{"formula": "Sr2PbTiO6", "sg": "P21/c", "xc": "DFT (r2SCAN)", "density ρ [g/cm³]": 6.59, "energy above the lowest-energy combination of other phases [meV/atom]": 37, "cohesive energy (E_coh) [eV atom⁻¹]": 5.47}
{"formula": "monoclinic Mo₂Te₃Se", "sg": "Pm", "xc": "r2SCAN+rVV10", "density ρ [g/cm³]": 7.35, "energy above the lowest-energy combination of other phases [meV/atom]": 17, "cohesive energy (E_coh) [eV atom⁻¹]": 4.10}
{"formula": "Na2HgSiO4", "sg": "I-4", "xc": "DFT (r2SCAN)", "density ρ [g/cm³]": 5.04, "energy above the lowest-energy combination of other phases [meV/atom]": 56, "cohesive energy (E_coh) [eV atom⁻¹]": 4.29}
{"formula": "zinc-blende gallium(III) antimonide", "sg": "F4̄3m", "case": "temperature: 600, bands: hse06, carriers: electrons, doping: 19", "xc": "strained cells' levels (r2SCAN, without spin-orbit coupling)", "CBM deformation potential E_def [eV]": 8.8}
{"formula": "Mo3NiB3", "sg": "Cmcm", "xc": "DFT (r2SCAN)", "density ρ [g/cm³]": 8.78, "energy above the lowest-energy combination of other phases [meV/atom]": -3, "cohesive energy (E_coh) [eV atom⁻¹]": 6.24, "DOS at the Fermi level [per eV per atom]": 0.35}
{"formula": "hexagonal TaYN₂", "sg": "P6₃/mmc", "xc": "DFT (r2SCAN)", "shear modulus [GPa]": 175, "tensile modulus [GPa]": 429}
{"formula": "tetragonal MnBe₃S₄", "sg": "I4̄2m", "xc": "DFT (r2SCAN)", "E_form [eV atom⁻¹]": -1.14}
{"formula": "orthorhombic Ga₄ZnFe₂Ge", "sg": "Pnnm", "xc": "DFT (r2SCAN)", "density ρ [g/cm³]": 7.08, "energy above the lowest-energy combination of other phases [meV/atom]": 53, "cohesive energy (E_coh) [eV atom⁻¹]": 3.28}